Simulation summary

clean (110)-oriented GaP surface, reaction H2O(g) → OH* + H* (dissociative adsorption; OH goes to the Ga atom and H to the P atom) at two bonded surface atoms (bare Ga and bare P), slab area 1.25 nm² per cell by r2SCAN+rVV10 => vibrational zero-point contribution to the energy barrier from the adsorbed state -0.16 eV, zero-point vibrational energy (ZPVE) correction to the transition state energy with respect to the isolated reactants -0.06 eV, ZPE correction to E_ads (before reaction) 0.10 eV, ZPE correction to ΔEr, separated reactants → product 0.00 eV
clean m-HfO₂(1̄11), reaction NH3 → NH2* + H* (dissociative adsorption), slab area 1.31 nm² per cell by r2SCAN+rVV10 => vibrational zero-point contribution to the energy barrier from the adsorbed state -0.12 eV, zero-point vibrational energy (ZPVE) correction to the transition state energy with respect to the isolated reactants 0.00 eV, ZPE correction to E_ads (before reaction) 0.12 eV, ZPE correction to ΔEr, separated reactants → product 0.04 eV
ScF₃(100) (5-fold-coordinated site), ligand transfer F* + TiCl4 → Cl* + TiFCl3, which hands Cl to a top Sc atom (originally bonded to 5 F; already with 1 Cl in place of as many F), 1.62 nm^2 surface supercell by r2SCAN+rVV10 (remark: other bonds change too; the saddle covers only part of the step) => difference in zero-point energy between the transition state and the adsorbed state (TS minus adsorbed) 0.00 eV, ΔZPE‡ (separated reactants → TS) 0.03 eV
Ge(100)-(2×1), with one F on each dimer atom, etch step (*Ge)GeF3 + HCl(g) → *GeH + GeClF3(g) (HCl breaking the last Ge-Ge back bond; once the site has reacted with 2 F2), 1.28 nm² cell by r2SCAN+rVV10 (remark: other bonds change too) => zero-point energy term ΔZPE in the reaction barrier from the adsorbed state -0.09 eV, zero-point correction to the barrier measured from the separated reactants -0.04 eV
Si(110) with all other surface sites terminated by H, reaction Si(SiH3)4(g) → Si(SiH3)3* + SiH3* (dissociative adsorption) at two bonded surface atoms (bare Si and bare Si), slab area 1.25 nm² per cell by r2SCAN+rVV10 => vibrational zero-point contribution to the energy barrier from the adsorbed state -0.04 eV, zero-point vibrational energy (ZPVE) correction to the transition state energy with respect to the isolated reactants -0.04 eV, ZPE correction to E_ads (before reaction) 0.00 eV, ZPE correction to ΔEr, separated reactants → product 0.04 eV
NH₂/NH-terminated β-Si₃N₄(0001) (6.0 NH₂/nm², 6.0 NH/nm²), etch step (*N)2(*NH)Si(OH) + H2O(g) + H2O(g) → (*N)(*NH)Si(OH)2 + *NH + H2O(g) (H2O breaking the Si-N back bond (to *N), with a second H2O as the proton's relay), supercell cross-section 1.50 nm² by r2SCAN+rVV10 => zero-point energy term ΔZPE in the reaction barrier from the adsorbed state 0.02 eV, zero-point correction to the barrier measured from the separated reactants 0.22 eV, ΔZPE for co-adsorption of both molecules prior to reaction 0.20 eV, zero-point vibrational energy (ZPVE) correction to the reaction energy, with reactants and products at infinite separation 0.12 eV
bare RuO2(110), reaction NH3 → NH2* + H* (dissociative adsorption), 1.18 nm² cell by r2SCAN+rVV10 (remark: r2SCAN+rVV10's magnetism here may be an artefact) => ZPE shift of the forward reaction barrier, from the adsorbed state -0.15 eV, difference in zero-point energy between the transition state and the separated reactants 0.00 eV, ΔZPE_ads before reaction 0.15 eV, change in the product's energy relative to the separated reactants on including ZPE 0.08 eV
hydroxylated MgO(111) with 13.1 OH per nm² in bridging sites, etch step *Mg + *OH + HF(g) → *Mg-F + H2O(g) (HF turning OH into H2O), supercell cross-section 0.91 nm² by r2SCAN+rVV10 (remark: the saddle may be that of another motion) => zero-point energy term ΔZPE in the reaction barrier from the adsorbed state -0.01 eV, zero-point correction to the barrier measured from the separated reactants 0.06 eV
OH-terminated SiO₂(101) (α-cristobalite, single silanols, 4.9 OH nm⁻²), etch step (*O)3SiF + H2O(g) → (*O)2SiF(OH) + *OH (H2O breaking the Si-O back bond; biaxially strained by +2%), supercell cross-section 1.70 nm² by r2SCAN+rVV10 => zero-point energy term ΔZPE in the reaction barrier from the adsorbed state -0.10 eV, zero-point correction to the barrier measured from the separated reactants 0.00 eV, ZPE correction to E_ads (before reaction) 0.1 eV, zero-point term in the energy of reaction, referenced to the separated reactants 0.08 eV
otherwise clean InP(001)-2×4 with mixed dimers, reaction H2(g) + Cl* → H* + HCl(g) (exchange with a surface group; the molecule's H atom bonds to the surface group's Cl atom, and the rest of the molecule stays on the surface) at a surface In atom, a neighbouring P bears H, 2.77 nm² cell by r2SCAN+rVV10 => ZPE shift of the forward reaction barrier, from the adsorbed state -0.01 eV, difference in zero-point energy between the transition state and the separated reactants 0.05 eV, ΔZPE_ads before reaction 0.06 eV, ZPE contribution to the overall reaction energy, with reactants and products both at infinite separation 0.04 eV
adsorbate-free Ta(110), reaction N2H4 → NHNH2* + H* (dissociative adsorption), periodic surface cell, 1.23 nm² by r2SCAN+rVV10 => ZPE shift of the forward reaction barrier, from the adsorbed state -0.17 eV, difference in zero-point energy between the transition state and the separated reactants -0.10 eV, ΔZPE_ads before reaction 0.07 eV, change in the product's energy relative to the separated reactants on including ZPE -0.08 eV
clean m-ZrO₂(1̄11), reaction TiCl4 → TiCl3* + Cl* (dissociative adsorption), slab area 1.33 nm² per cell by r2SCAN+rVV10 => vibrational zero-point contribution to the energy barrier from the adsorbed state 0.01 eV, zero-point vibrational energy (ZPVE) correction to the transition state energy with respect to the isolated reactants 0.04 eV, ZPE correction to E_ads (before reaction) 0.03 eV, ZPE correction to ΔEr, separated reactants → product 0.04 eV
Ni(111) with 1.2 Br per nm² on its terrace, etch step *NiBr + *Br → NiBr2(g) (the Ni is an adatom, and takes Br from the terrace), 0.83 nm² cell by r2SCAN+rVV10 => zero-point correction to the activation barrier -0.01 eV
NH₂/H-terminated GaN(101̄0) (one NH₂ per surface Ga, one H per surface N), reaction N-Ga(NMe2)2* + NH3 → N-Ga(NH2)(NMe2)* + HNMe2 (co-reactant's ligand exchange; following N-H* + Ga(NMe2)3 → N-Ga(NMe2)2* + HNMe2; the grafted Ga is bonded to one NH and one NH2 of the surface), slab area 0.99 nm² per cell by r2SCAN+rVV10 => vibrational zero-point contribution to the energy barrier from the adsorbed state -0.12 eV, zero-point vibrational energy (ZPVE) correction to the transition state energy with respect to the isolated reactants -0.03 eV, ZPE correction to E_ads (before reaction) 0.09 eV, ΔE_ZPE of reaction, separated products minus separated reactants 0.09 eV
adsorbate-free Ru(0001), etch step CHF3(g) → CHF2 (on 2 Ru) + F (on 1 Ru) (CHF3 breaking its C-F bond), 1.01 nm^2 surface supercell by r2SCAN+rVV10 (remark: its electronic state is in doubt) => difference in zero-point energy between the transition state and the adsorbed state (TS minus adsorbed) -0.13 eV, ΔZPE‡ (separated reactants → TS) -0.12 eV
AlN(101̄0) surface with one NH₂ on every surface Al atom and one H on every surface N atom, etch step *Al + *NH + HF(g) + HF(g) → *Al-F + *NH-H + HF(g) (HF splitting its H-F bond over Al and NH, with a second HF as the proton's relay), supercell cross-section 0.93 nm² by r2SCAN+rVV10 (remark: other bonds change too; the saddle covers only a later part of the step) => zero-point correction to the activation barrier (from the start of the path) 0.02 eV, zero-point correction to the barrier measured from the separated reactants 0.20 eV